Formula	Space group	System	expt.	Functional	Remark	Static dielectric constant κ
hexagonal La₂O₂S	-	+1.2% biaxial strain in the (10-10) plane	-	DFT-PBEsol	-	16.9
half-Heusler CoSbTi	-	+1.2% uniaxial strain along [110]	-	DFT (r2SCAN)	-	29.6
wurtzite CuCl	P63mc	-	CuCl (cubic, point group -43m, F-43m): static permittivity = 7.5 (298 K)	DFT-PBE	doubtful	9.2
GeO₄Si	P2₁2₁2	+2.4% biaxial strain in the (100) plane	-	DFT-PBEsol	-	13.6